DFT results

Task: estimate the the study of adsorption in HSE06 (starting from r2SCAN's structures) result for Sr₄GeSi(0001) (R3̄m).
Answer: adsorption energy of S by HSE06 -1.97 eV

Task: estimate the the study of adsorption in HSE06 (starting from r2SCAN+rVV10's structures) result for TlIn₇P₈(1 1 0) (P4̄2m).
Answer: adsorption energy of S by HSE06 -0.04 eV

Q: What does the study of adsorption in HSE06 (starting from r2SCAN's structures) give for Ba₂Si(1 1 1) (Fm3̄m)?
A: The adsorption energy of S by HSE06 is -2.42 eV.

Task: estimate the the study of adsorption in HSE06 (starting from r2SCAN's structures) result for Cu₃As(1 1 0) (I4̄3d).
Answer: adsorption energy of S by HSE06 -0.53 eV

Q: What does the study of adsorption in HSE06 (starting from r2SCAN's structures) give for PtIn(0001) (P6/mmm) (remark: on one of two sides that nearly tie)?
A: The adsorption energy of S by HSE06 is -0.59 eV and the adsorption energy of H less that of S by HSE06 is -0.05 eV.